At the B2GP-PLYP-D3(BJ)//ωB97X-D3(BJ) level, the gas-phase dissociative ionization e⁻ + Co(CO)(NO)(PMe3) → Co(CO)(NO) + PMe3⁺ + 2 e⁻ (remark: not checked against measurements) shows a thermochemical threshold E_th(0 K) of 9.46 eV.
According to HSE06 ΔSCF on r2SCAN+rVV10 geometries, an F atom (in FXe; bonded to Xe) of reacted XeF2 (split into FXe (on O) and F (on In)) on C-type (bixbyite) In2O3(111) without adsorbates (coverage 0.56 per nm²) (remark: not checked against measurements; other products may be lower; less sure, as electrons probably drifted into a level that the hole pulls down; a charge-transfer final state, so the main line may lie higher) has a ΔBE(F 1s) vs. F bonded to Xe in XeF2(g) of -2.53 eV.
At the PBEsol on HSE06 geometries level, the (Y_{Zr}–v_{O}) defect complex in ordered Hf0.5Zr0.5O2 (Pc, no. 7) (polar orthorhombic phase, Hf and Zr in alternate (001) planes, charge +2, spin 1/2, on the O site with 1 Hf and 2 Zr at a mean 2.11 Å, about C1 symmetry, nucleus: O with 2 Hf at 2.03 to 2.19 Å and 1 Zr at 2.15 Å, 4.97 Å from the atom with the most spin) shows a ¹⁷O hyperfine coupling (A_xx + A_yy + A_zz)/3 of -3.21 MHz, a uniaxial hyperfine constant b of the oxygen-17 nucleus (A∥ = a + 2b) of -7.18 MHz, a ¹⁷O NQCC of 1.36 MHz and a net unpaired spin inside the atomic Voronoi polyhedron of 0.045 electrons.
At the DFT (r2SCAN) level, RuSi (Pm-3m, no. 221) (under a constant hydrostatic pressure of 4 GPa, in shear on (110) along [001], other stresses relaxed, stress and strain counted from the hydrostatic state) (remark: past the first instability in r2SCAN) shows a strain normal to the shear plane at 35% shear strain of 9.8 %.
According to binary-encounter-Bethe (BEB) theory on G0W0 levels//ωB97X-D3(BJ), gaseous IrCl2(NH2) (name: amidodichloroiridium) (remark: not checked against measurements) has a peak total electron-impact ionisation cross-section of 16.8 Å² and a peak position of the electron-impact ionization cross section of 70 eV.
According to DFT (PBEsol), gold diffusing interstitially in zircon-type ZrSiO4 (path: the lowest for long-range travel along one line, charge +1) (remark: not checked against measurements) has a migration energy of 0.19 eV, an activation volume for migration (positive when the barrier increases with pressure) of -0.2 Å³, a strain derivative of the migration barrier for biaxial strain in the (001) plane (tensile positive) of -11 meV/% and a strain sensitivity of the diffusion (migration) barrier, ∂E_m/∂ε, uniaxial stress along [100], tension positive of -5 meV/%.
At the DFT (r2SCAN) level, an O atom (bonded to 2 In, 1 Ga and 1 Zn; 2.70 Å from the defect) at interstitial H (charge -1; as H on metal; nearest metals Ga at 1.6 Å, In at 2.9 Å, In at 3.1 Å, Zn at 3.2 Å and In at 3.3 Å) in a-InGaZnO (In:Ga:Zn = 10:1:1) (remark: such values missed their lab check; a learned potential made the glass; the structure isn't a minimum in HSE06; usually not the lowest form at this charge) shows a ¹⁷O quadrupole coupling C_Q (eQV_zz/h) of -1.75 MHz and an electric-field-gradient (EFG) asymmetry η of 0.45.
At the LDA on r2SCAN+rVV10 geometries level, an unsupported (001) nanosheet comprising 6 cationic layers of m-ZrO2 (P21/c) (2×1 cell, bare, doped with 1 La for Zr and 1 F for O per 54 Å² cell, dopants in the outermost cation layer) (remark: not checked against measurements) shows a La dopant solution energy vs. hexagonal La2O3 and HF taken in and monoclinic ZrO2 and H2O expelled of -2.492 eV per La and a ΔE_vac(doped) − ΔE_vac(undoped) with ΔE_vac taken as dopant-side face minus far face of -1.37 eV.
At the DFT (r2SCAN) level, BAs (F-43m, no. 216) (under a constant hydrostatic pressure of 8 GPa, in tension along [100], other stresses relaxed, stress and strain counted from the hydrostatic state) (remark: not checked against measurements) shows an ideal strength in tension (first peak of the true stress vs. strain curve) of 62.9 GPa and an engineering tensile strain at peak stress of 32.5 %.
At the r2SCAN on r2SCAN+rVV10 geometries level, a C atom (in C4H10NSi; bonded to 3 H and C; one of 2 alike) of reacted SiH3(NEt2) (split into C4H10NSi (on Rh) and 3 × H (on Rh)) on clean (111) surface of rhodium (coverage 1.01 per nm²) (remark: other products may be lower) shows a net Bader charge of the carbon atom in the ground state of 0.00 e and an initial-state ΔBE(C 1s) range across like atoms (max − min) of 0.11 eV.
At the PBEsol with a finer k-mesh on r2SCAN+rVV10 geometries level, a zero-bias junction of w-Al0.75Y0.25N(0001) with C-terminated TaC(111) on both sides (8 cation planes thick, ordered alloy with zigzag chains of the rarer cation, rock-salt TaC strained to fit the film, abrupt single-domain model) (remark: the same calculation in r2SCAN+rVV10 missed its lab check; the electrode is strained by up to 6.2%; includes any change in the interface's bonding) shows a change in electron barrier height on polarisation reversal (pointing away from the electrode minus towards it) of -0.82 eV.
According to B2GP-PLYP-D3(BJ)//ωB97X-D3(BJ), the gas-phase dissociative electron attachment e⁻ + TeH(hmds) → Te(hmds)⁻ + H (hmds: bis(trimethylsilyl)amido) (remark: not checked against measurements) has a thermochemical threshold E_th(0 K) of 0.49 eV.
According to RPBE, Sb cluster with 4 atoms on Ir(111) (lowest form found, unreacted with the surface) (remark: the same calculation in r2SCAN+rVV10 missed its lab check) has an energy gain per atom on clustering of isolated adatoms (positive if clustering is favorable) of -0.15 eV, an energy to remove one atom from the cluster as an isolated adatom of -0.31 eV, a per-atom atomisation energy of the adsorbed cluster into gas-phase atoms, leaving the clean slab of 3.84 eV and a ΔE of fission into supported clusters of size 2 and 2 of -0.42 eV.
According to ωB97M-V//ωB97X-D3(BJ), the reactant complex of the gas-phase protolysis SiH(N(CH3)2)(OH)2 + H2O → Si(N(CH3)2)(OH)3 + H2 (singlet) (remark: not checked against measurements) has a H − H(separated reactants) at 298 K of -29.4 kJ mol⁻¹.
According to r2SCAN+rVV10, an isolated Cr adatom on the bare InP(110) surface (remark: the adatom is metastable, as it's lower once it enters or rearranges the surface; it lies within the top layers, so is no ordinary adatom) has a shortest distance to an P atom at the most stable adsorption site of 2.47 Å, an adatom z coordinate at its ground-state site, with the clean surface's topmost atom at z = 0 of -0.13 Å, a Bader partial charge at the energetically preferred site of 0.78 e and an adatom spin moment magnitude (Hirshfeld) at the preferred adsorption site of 3.90 μB.
At the rev-vdW-DF2 level, Ru_Al in RuAl(110) (Al/Ru termination, site depth 2.1 Å) (remark: magnetic, but relaxed without spin) shows a signed vertical distance of Ru above the clean slab's top atoms of -1.92 Å, a shift of Ru from its lattice site of 0.20 Å, a distance between Ru and its nearest Ru neighbour of 2.52 Å, a r(Ru–nearest Al) of 2.85 Å, an AIM atomic charge q_Ru of -0.08 e and a greatest distance moved by a host atom of 0.13 Å.